Crystal & Space group & System & Functional & Result \\
\hline
bismuth ruthenium iron oxide Bi$_2$RuFeO$_6$ & R3 & uniaxially strained by -3% along [0001] & PBE & a 5.702 angstrom; unit-cell edge length c 13.42 angstrom; theoretical density 8.844 g/cm3; mean NN distance 2.091 angstrom; smallest first-neighbour distance of iron 1.989 angstrom; largest Fe–ligand distance in the first coordination shell 2.147 angstrom \\
In4TeSeS2 & P3m1 & 0% unlike-species pairs, P3m1 ordering & PBE+D3(BJ) & a 4.035 angstrom; unit-cell edge length c 33.15 angstrom; theoretical density 5.188 g/cm3; mean NN distance 2.650 angstrom \\
Ni2InSb & Pmma & +1% uniaxial strain along [001] & PBE & a 5.098 angstrom; lattice constant b 3.987 angstrom; unit-cell edge length c 6.956 angstrom; theoretical density 8.315 g/cm3; mean NN distance 2.586 angstrom; smallest first-neighbour distance of nickel 2.549 angstrom \\
In$_4$AsSb$_3$ & P$\bar{4}$m2 & under an applied pressure of 1 GPa & PBE & a 4.595 angstrom; unit-cell edge length c 12.87 angstrom; theoretical density 5.497 g/cm3; mean NN distance 2.790 angstrom; smallest first-neighbour distance of indium 2.715 angstrom; largest In–ligand distance in the first coordination shell 2.837 angstrom \\